First-principles data

Pb2 Se2 Sn1 Te1 [Imm2, no. 44], (100) slab, 8.7 Å thin film | DFT (PBEsol) | VBM depth below vacuum: 4.47 eV
Ag1 Au1 [P4/mmm, no. 123] | PET-OMAD-S (machine-learned potential) | compression modulus: 135 GPa